Calculations on wurtzite GaN with Mg on 12.5% of the cation sites and Zr on 12.5% of the cation sites (stress-free, one quasi-random Ga36Mg6Zr6N48 cell) with r2SCAN+rVV10 yield an effective coordination number of Ga of 3.9, a mean bond length of Ga of 1.953 Å, an effective coordination number of Zr of 3.9, a mean bond length of Zr of 2.060 Å, an effective coordination number of Mg of 4.0 and a mean bond length of Mg of 2.060 Å.
Calculations on planar-constrained hexagonal h-GaN with 25% of the cations replaced by Sc (clamped to the wurtzite phase's (0001) plane at +2% biaxial strain, one quasi-random Ga36Sc12N48 cell) with r2SCAN+rVV10 yield an effective coordination number of Ga of 3.3, a mean bond length of Ga of 1.910 Å, an effective coordination number of Sc of 4.3, a mean bond length of Sc of 2.081 Å, an effective coordination number of N of 3.4 and a mean bond length of N of 1.946 Å.
Calculations on wurtzite GaN co-doped with Sr (12.5% of cation sites) and Sn (12.5% of cation sites) (stress-free, one quasi-random Ga36Sr6Sn6N48 cell) with r2SCAN+rVV10 yield an effective coordination number of Ga of 3.9, a mean bond length of Ga of 1.960 Å, an effective coordination number of Sn of 4.0, a mean bond length of Sn of 2.077 Å, an effective coordination number of Sr of 4.1 and a mean bond length of Sr of 2.399 Å.
With r2SCAN+rVV10, we obtain for sphalerite-type GaN with Gd occupying 50% of the cation sublattice (stress-free, one quasi-random Ga24Gd24N48 cell) an effective coordination number of Ga of 4.0, a mean bond length of Ga of 1.989 Å, an effective coordination number of Gd of 4.0, a mean bond length of Gd of 2.269 Å, an effective coordination number of N of 3.5 and a mean bond length of N of 2.077 Å.
Calculations on zinc blende GaN co-doped with 12.5% Ca and 12.5% Si on the cation sites (stress-free, one quasi-random Ga36Ca6Si6N48 cell) with r2SCAN+rVV10 yield an effective coordination number of Ga of 3.9, a mean bond length of Ga of 1.950 Å, an effective coordination number of Si of 3.9, a mean bond length of Si of 1.773 Å, an effective coordination number of Ca of 4.0 and a mean bond length of Ca of 2.239 Å.
Calculations on planar-constrained hexagonal h-Ga0.75Sc0.25N with 4.17% of the cations replaced by In (stress-free, one quasi-random Ga34Sc12In2N48 cell) with r2SCAN+rVV10 yield an effective coordination number of Ga of 3.9, a mean bond length of Ga of 1.985 Å, an effective coordination number of Sc of 4.6, a mean bond length of Sc of 2.121 Å, an effective coordination number of In of 4.6 and a mean bond length of In of 2.159 Å.
Calculations on zinc blende GaN with As on 8.33% of the anion sites (stress-free, Ga48N44As4 cell) with r2SCAN+rVV10 yield an effective coordination number of Ga of 3.8, a mean bond length of Ga of 1.970 Å, an effective coordination number of N of 4.0, a mean bond length of N of 1.961 Å, an effective coordination number of As of 4.0 and a mean bond length of As of 2.293 Å.
Calculations on monoclinic P21/c Hf0.5Zr0.5O2 co-doped with Ga (12.5%) and Ta (12.5%) on the cation sublattice (stress-free, one quasi-random Hf12Zr12Ga4Ta4O64 cell) with r2SCAN+rVV10 yield an effective coordination number of Ga of 5.3, a mean bond length of Ga of 1.989 Å, an effective coordination number of Hf of 6.6, a mean bond length of Hf of 2.120 Å, an effective coordination number of Zr of 6.5 and a mean bond length of Zr of 2.125 Å.